Computed values

At the r²SCAN level, La3 Ni8 Zn1 in R3m shows a mean interband ε2 from 800 to 2500 nm of 46.

At the r²SCAN level, Al1 La2 Pt9 in Cmmm shows a mean interband ε2 from 800 to 2500 nm of 45.

According to r²SCAN, ZrTaCo2Ir2Zn2 in P-4m2 has a mean interband ε2 from 800 to 2500 nm of 25.

According to r²SCAN, As1 Mg1 Ru1 in P6̄2m has a mean interband ε2 from 800 to 2500 nm of 25.

According to r²SCAN, Ir2 Mg1 Ti1 in P4/mmm has a mean interband ε2 from 800 to 2500 nm of 36.

According to r²SCAN, ordered Ti₂Ge₀.₅Si₀.₅C in P6̄m2 has a mean interband ε2 from 800 to 2500 nm of 23.

According to r²SCAN, P2 Si2 Ti5 in Cmce has a mean interband ε2 from 800 to 2500 nm of 40.

According to r²SCAN, CaNiRuB2 in I-4m2 has a mean interband ε2 from 800 to 2500 nm of 30.

At the r²SCAN level, Rh1 Sb1 Y1 in P6̄2m shows a mean interband ε2 from 800 to 2500 nm of 20.

According to r2SCAN+rVV10, cubic perovskite CsAuCl₃ has a mean interband ε2 from 800 to 2500 nm of 4.8.

According to r²SCAN, Al3 Hf1 Zn2 in Cmmm has a mean interband ε2 from 800 to 2500 nm of 26.

At the r²SCAN level, Mg3Zr2In3 in Pmmm shows a mean interband ε2 from 800 to 2500 nm of 18.